{"compound": "YCo2Zn", "space_group": "Pmma", "method": "SevenNet-0 (machine-learned potential)", "bulk modulus [GPa]": 77}
{"compound": "La4RhAu2In", "space_group": "R-3m", "system": "at 1.5 GPa", "method": "r2SCAN", "density of states within about 0.2 eV of the Fermi level [states/eV per atom]": 0.609}
{"compound": "TaMo₂Se₂Te₄", "space_group": "No. 156", "method": "LDA", "density of states within about 0.2 eV of the Fermi level [states/eV per atom]": 0.390}
{"compound": "MnPd2Al4", "space_group": "R-3m", "system": "spins alternating (0001) planes", "method": "r2SCAN", "calculated band gap [eV]": 0.00}
{"compound": "SrBr₂", "space_group": "No. 166", "method": "r2SCAN+D3(BJ)", "calculated smallest direct gap [eV]": 4.979}
{"compound": "θ-Al₂O₃", "system": "+1.12% shear, axes [100] and [010]", "method": "mBEEF", "hole mass (harmonic mean over directions) [m_e]": 4.428, "energy relative to the unstrained cell [meV/atom]": 0.511, "shear stress [GPa]": 1.533}
{"compound": "Pb₂TcO₄", "space_group": "No. 139", "method": "PBEsol", "energy of formation [eV/atom]": -1.26}
{"compound": "AgCuHgSnTe₄", "space_group": "No. 82", "system": "uniaxially strained by -3% along [100]", "method": "BEEF-vdW", "volume [Å³/atom]": 33.9}